{"formula": "LiCuF4", "sg": "I41md", "xc": "DFT-r2SCAN", "maximum local moment m_max [μ_B]": 1.17, "saturation magnetization [T]": 0.00, "energy gain of the FM state over the most stable alternative spin configuration [meV per magnetic atom]": -42}
{"formula": "ScFe₄Si₂", "sg": "Pnnm", "xc": "DFT-PBE", "maximum local moment m_max [μ_B]": 1.60, "saturation magnetization [T]": 0.00, "abs(P(E_F)) [%]": 0.0, "energy gain of the FM state over the most stable alternative spin configuration [meV per magnetic atom]": -20}
{"formula": "FeCo₂H₂", "sg": "P6₃/mmc", "xc": "DFT-PBE", "maximum local moment m_max [μ_B]": 2.01, "saturation magnetization [T]": 1.57, "abs(P(E_F)) [%]": 45, "energy gain of the FM state over the most stable alternative spin configuration [meV per magnetic atom]": 83}
{"formula": "Ni3Mn4ThO12", "sg": "Im-3", "xc": "r2SCAN+U", "maximum local moment m_max [μ_B]": 3.12, "saturation magnetization [T]": 0.46, "abs(P(E_F)) [%]": 100, "energy gain of the FM state over the most stable alternative spin configuration [meV per magnetic atom]": -21}
{"formula": "TcCl4", "sg": "I4/mmm", "xc": "r2SCAN+rVV10", "maximum local moment m_max [μ_B]": 2.01, "saturation magnetization [T]": 0.30, "abs(P(E_F)) [%]": 96, "energy gain of the FM state over the most stable alternative spin configuration [meV per magnetic atom]": 13}
{"formula": "Fe6N5", "sg": "R-3m", "xc": "DFT-r2SCAN", "maximum local moment m_max [μ_B]": 3.17, "saturation magnetization [T]": 0.00, "abs(P(E_F)) [%]": 0.0}
{"formula": "MnOs(CN)₂", "sg": "R3̄m", "xc": "DFT-r2SCAN", "maximum local moment m_max [μ_B]": 3.83, "saturation magnetization [T]": 0.00, "abs(P(E_F)) [%]": 0.0, "energy gain of the FM state over the most stable alternative spin configuration [meV per magnetic atom]": -79}
{"formula": "Ti₂Fe₃Sb₂", "sg": "R3m", "xc": "r2SCAN+rVV10", "maximum local moment m_max [μ_B]": 0.66, "saturation magnetization [T]": 0.00, "energy gain of the FM state over the most stable alternative spin configuration [meV per magnetic atom]": -84}